compound; case; functional; remark; result
a Ga dangling bond (backed by three N) with added SH near the interface of SiO2 on the polar faces of Al0.25Ga0.75N; 0.6 Å into the Al0.25Ga0.75N from interface 1, the metal face, (0001), of Al0.25Ga0.75N against SiO2; r2SCAN; "one site in one model; a lower structure may be missing; the passivant also bonds to other atoms; the passivant doesn't stay bonded at the defect; the defect moves or rebonds away from this site; a nearby site is lower; a lower state of another sort isn't counted; its depth differs with its charge; the same calculation in HSE06 missed its lab check"; transition level above valence band of Al0.25Ga0.75N (+1/0) 0.85 eV
O on N's site with added H near the interface of Si3N4 on the polar faces of Al0.25Ga0.75N; 4.1 Å into the Al0.25Ga0.75N from interface 1, the metal face, (0001), of Al0.25Ga0.75N against Si3N4; HISS; "one site in one model; a metastable level in HSE06; the passivant doesn't stay bonded at the defect; its depth differs with its charge; the same calculation in HSE06 missed its lab check"; transition level above valence band of Al0.25Ga0.75N (+2/+1) 3.44 eV